Within r2SCAN, Sn2Si2CGe3 in Amm2 (-3% uniaxial strain along [001]) (remark: without LO-TO splitting) is found to have a highest zone-center phonon of 535 cm-1.
Sn2PbSi in P3m1 (at 1.5 GPa) was studied in PET-MAD-S 1.6 (machine-learned potential), where its volume equals 32 Å³/atom.
InSn in Fddd was studied in WC, where its density of states within about 0.4 eV of the Fermi level equals 0.500 states/eV per atom.
TeSeO6 in R-3 was studied in r2SCAN, where its lattice constant a equals 4.786 Å, its lattice constant c equals 12.64 Å, its density equals 6.013 g/cm³, its mean distance to the nearest neighbour equals 1.813 Å, its shortest distance from O to its first shell of neighbours equals 1.796 Å and its longest distance from O to its first shell of neighbours equals 1.931 Å.
Ge5Sn in P21 was studied in PBEsol, where its mean distance from the Sn site to its 4 nearest neighbours equals 2.667 Å.
Within PBEsol, Nb2C in P-3m1 (+2.4% (10-10) biaxial strain, out-of-plane dimension fixed) (remark: without LO-TO splitting) is found to have a highest zone-center phonon of 622 cm-1.
Within PBEsol, TaPd2P2 in P-3m1 (on the lattice of ZrPd2P2) is found to have a density of states within about 0.2 eV of the Fermi level of 0.523 states/eV per atom, a Drude plasma energy (mean over directions) of 4.805 eV, a Drude plasma energy (in the basal plane) of 4.617 eV, a Drude plasma energy (along c) of 5.159 eV, a resistivity times mean free path, ρλ (mean over directions) of 11.93 10⁻¹⁶ Ω m² and a resistivity times mean free path, ρλ (in the basal plane) of 12.60 10⁻¹⁶ Ω m².
Within PBEsol, CoPtAl2 in P21 is found to have a theoretical band gap of 0.0 eV.